Calculated properties

hexagonal barium silver antimonide BaAgSb in No. 194
functional: PBEsol+D3(BJ)
enthalpy of formation: -0.78 eV per atom

trigonal magnesium manganese mercury telluride Mg₃Mn₂HgTe₆ in No. 156
functional: r2SCAN+rVV10
remark: not the ground state
enthalpy of formation: -0.71 eV per atom

Zn4SeTe3 in R-3m
functional: SevenNet-0 (machine-learned potential)
enthalpy of formation: -0.26 eV per atom

trigonal BeHPSr in No. 156
functional: PET-OMAD-S (machine-learned potential)
enthalpy of formation: -0.78 eV per atom

triclinic ordered MgSb₁.₂₅As₀.₇₅ in No. 1
functional: WC
enthalpy of formation: -0.12 eV per atom

Ta2Mo2CN in P-3m1
functional: vdW-DF3-opt1
enthalpy of formation: -0.47 eV per atom

triclinic Al₄BrClI₂S₄ in No. 1
functional: SG4
remark: doubtful: it includes the strain energy of another functional's geometry
enthalpy of formation: -0.99 eV per atom

TaCuGa2 in P4/mmm
functional: DFT-HSE06
enthalpy of formation: -0.24 eV per atom

monoclinic NPSr₃ in No. 8
functional: DFT-HSE06
enthalpy of formation: -0.70 eV per atom

monoclinic niobium phosphide NbP₄ in No. 15
functional: DFT-PBEsol
enthalpy of formation: -0.43 eV per atom

SrZn2Al2 in I4/mmm
functional: DFT-PBEsol
enthalpy of formation: -0.29 eV per atom

YPt2Zn3 in Imm2
functional: DFT-PBEsol
enthalpy of formation: -0.70 eV per atom

La3TaO7 in C2221
functional: DFT-PBEsol
enthalpy of formation: -3.42 eV per atom

monoclinic OS₅Zn₆ in No. 6
functional: DFT-HSE06
enthalpy of formation: -1.00 eV per atom

tetragonal Re-Al-Pb compound ReAlPb in No. 107
functional: DFT-PBEsol
enthalpy of formation: 0.36 eV per atom

tetragonal ordered In₀.₂Al₀.₈Sb in No. 82
functional: PET-OMAD-S (machine-learned potential)
enthalpy of formation: -0.11 eV per atom

monoclinic S₃SbTl₃ in No. 8
functional: rMS-RPBEl
remark: doubtful: it includes the strain energy of another functional's geometry
enthalpy of formation: 0.06 eV per atom

rhombohedral CaZrO₃ (calcium zirconium trioxide) in No. 161
functional: SCAN
remark: doubtful: it includes the strain energy of another functional's geometry
enthalpy of formation: -3.67 eV per atom
measured: CaZrO3 (Pnma): formation enthalpy -1765.2 kJ/mol (298 K)

rhombohedral ordered Ga₀.₈₇₅Al₀.₁₂₅N in No. 160
functional: DFT-PBEsol
enthalpy of formation: -0.69 eV per atom

tetragonal C₄Si₃Ti in No. 115
functional: WC
remark: doubtful: it includes the strain energy of another functional's geometry
enthalpy of formation: -0.17 eV per atom

tetragonal Na₅PS in No. 123
functional: DFT-r2SCAN
enthalpy of formation: -0.78 eV per atom

rhombohedral francium lutetium selenide FrLuSe₂ in No. 166
functional: MS0
enthalpy of formation: -1.75 eV per atom

trigonal AsGa₄N₂Sb in No. 156
functional: DFT-HSE06
enthalpy of formation: -0.09 eV per atom

MoPt in Pmma
functional: DFT-r2SCAN
enthalpy of formation: -0.35 eV per atom